When a neutral native W interstitial in YWN3 (Cmcm) (30-atom host supercell) is calculated with hybrid DFT (HSE06), the calculated gap between filled and empty levels is 1.002 eV.
We ran rev-vdW-DF2+U on zinc-blende InSb (F-43m) and found that its calculated gap between filled and empty levels is 0.000 eV.
When Ga5AlAs3Sb3 (Pm) is calculated with vdW-DF3-opt1, the calculated gap between filled and empty levels is 0.000 eV.
When Rb2IrO2F4 (C2/m) is calculated with hybrid DFT (HSE06), the calculated gap between filled and empty levels is 1.677 eV and the largest spin moment on one atom is 0.372 μB.